Q: What does HSE06-D3(BJ)//r²SCAN+rVV10 with a ωB97M-V cluster correction give for the etch step (*O)3Si(OH) + HF(g) + HF(g) → (*O)3SiF + HF(g) + H2O(g) (HF replacing OH, with a second HF as the proton's relay) on amorphous SiO2 bearing 2.1 trimethylsiloxy groups and 2.1 OH groups per nm² (scission of the 1.62 Å bond at the Si with starting Si-O bonds of 1.60, 1.61, 1.62 and 1.65 Å, in-plane cell area 1.45 nm²) (remark: not checked against measurements; one patch of a glass that a learned potential made; one site of one small amorphous model)?
A: The simultaneous adsorption energy of both reactant molecules (below zero when bound) is -0.98 eV, the ΣE(isolated products) − ΣE(isolated reactants) is -0.09 eV, the reaction energy ΔEr (free reactants to adsorbed products, desorption excluded) is -0.90 eV and the energy to remove the two co-adsorbed product molecules to the gas phase is 0.82 eV.

Task: estimate the rev-vdW-DF2//r²SCAN+rVV10 result for the etch step (*N)2Si(OH)2 + H2O(g) + H2O(g) → (*N)Si(OH)3 + *NH + H2O(g) (H2O breaking the Si-N back bond, with a second H2O as the proton's relay; once the site has reacted with 1 H2O) on amorphous Si3N4 surface terminated with 4.3 NH2 and 4.3 NH per nm² (Si site with initial bond lengths Si-O 1.63, 1.66 Å and Si-N 1.75, 1.79 Å, breaking the 1.75 Å bond, 1.16 nm² cell) (remark: not checked against measurements; one patch of a glass that a learned potential made; one site of one small amorphous model; the surface is metastable, as it has a lower form).
Answer: simultaneous adsorption energy of both reactant molecules (below zero when bound) -1.18 eV and E(separated products) − E(separated reactants) at the best site found -1.15 eV

Q: What does HSE06-D3(BJ)//r²SCAN+rVV10 give for the etch step *Y + *OH + HCl(g) + H2O(g) → *Y-Cl + H2O(g) + H2O(g) (HCl turning OH into H2O, with H2O as the proton's relay) on hydroxylated bixbyite Y2O3(111), with 3.1 bridging OH per nm² (1.94 nm² cell) (remark: not checked against measurements)?
A: The joint adsorption energy of both molecules prior to reaction, with negative values for bound states is -1.08 eV, the energy change of reaction, separated reactants to products after desorption is -1.24 eV, the energy of the adsorbed products relative to the separated reactants, before desorption is -2.86 eV and the co-desorption energy of the two gaseous products is 1.62 eV.

Task: estimate the rev-vdW-DF2//r²SCAN+rVV10 result for the etch step (*N)(*O)2Si(NH2) + HF(g) + HF(g) → (*N)(*O)SiF(NH2) + *OH + HF(g) (HF breaking the Si-O back bond, with a second HF as the proton's relay) on amorphous Si2N2O with NH2, OH and NH surface densities of 1.7, 3.4 and 3.4 nm⁻², respectively (Si site with initial bond lengths Si-O 1.63, 1.64 Å and Si-N 1.71, 1.72 Å, breaking the 1.63 Å bond, 1.18 nm² cell) (remark: not checked against measurements; one patch of a glass that a learned potential made; one site of one small amorphous model; the surface is metastable, as it has a lower form).
Answer: simultaneous adsorption energy of both reactant molecules (below zero when bound) -1.72 eV and E(separated products) − E(separated reactants) at the best site found -0.49 eV

Q: What does RPBE//r²SCAN+rVV10 give for the etch step *Zr + *OH + HF(g) + HF(g) → *Zr-F + HF(g) + H2O(g) (HF turning OH into H2O, with a second HF as the proton's relay) on hydroxylated m-ZrO2(001) with 7.5 bridging OH per nm² (1.07 nm² supercell) (remark: not checked against measurements)?
A: The simultaneous adsorption energy of both reactant molecules (below zero when bound) is -0.56 eV, the ΣE(isolated products) − ΣE(isolated reactants) is -0.29 eV, the E(separated products) − E(separated reactants) at the best site found is -0.59 eV and the reaction energy ΔEr (free reactants to adsorbed products, desorption excluded) is -1.03 eV.

Q: What does HSE06-D3(BJ)//r²SCAN+rVV10 with a ωB97M-V cluster correction give for the etch step (*Ge)(*Si)Ge(OH)2 + H2O(g) + H2O(g) → (*Si)Ge(OH)3 + *GeH + H2O(g) (H2O breaking the Ge-Ge back bond, with a second H2O as the proton's relay; once the site has reacted with 1 H2O) on (100) surface of Si0.5Ge0.5 in the 2×1 reconstruction with one H at each end of every dimer (at the Ge initially bonded to O at 1.79 and 1.80 Å, Si at 2.40 Å and Ge at 2.44 Å, breaking its 2.44 Å bond, 1.22 nm² cell) (remark: not checked against measurements; one random arrangement of the alloy)?
A: The simultaneous adsorption energy of both reactant molecules (below zero when bound) is -1.00 eV, the ΣE(isolated products) − ΣE(isolated reactants) is 0.22 eV, the reaction energy ΔEr (free reactants to adsorbed products, desorption excluded) is -0.20 eV and the desorption energy of the gas-phase product is 0.42 eV.

Task: estimate the HSE06-D3(BJ)//r²SCAN+rVV10 with a ωB97M-V cluster correction result for the etch step (*Ge)3Ge(OH) + H2O(g) + NH3(g) → (*Ge)2Ge(OH)2 + *GeH + NH3(g) (H2O breaking the Ge-Ge back bond, with NH3 as the proton's relay) on H-covered Ge(111) with one adatom bound to each topmost Ge (1.25 nm² supercell) (remark: not checked against measurements).
Answer: simultaneous adsorption energy of both reactant molecules (below zero when bound) -0.82 eV, ΣE(isolated products) − ΣE(isolated reactants) 0.77 eV, reaction energy ΔEr (free reactants to adsorbed products, desorption excluded) 0.54 eV and desorption energy of the gas-phase product 0.23 eV

Q: What does RPBE//r²SCAN+rVV10 give for the etch step *GaF2 + *O + HF(g) + H2O(g) → *GaF2-F + *O-H + H2O(g) (HF splitting its H-F bond over GaF2 and O, with H2O as the proton's relay) on beta-Ga2O3(010) bearing 2.9 terminal F/nm² and 8.7 bridging F/nm² after fluorination (at a site with one Ga that starts bonded to F at 1.75, F at 1.99, O at 1.87, O at 1.87 and O at 2.05 Å, 1.37 nm² cell) (remark: not checked against measurements; the surface is metastable, as it has a lower form)?
A: The simultaneous adsorption energy of both reactant molecules (below zero when bound) is -1.28 eV and the ΣE(isolated products) − ΣE(isolated reactants) is 0.09 eV.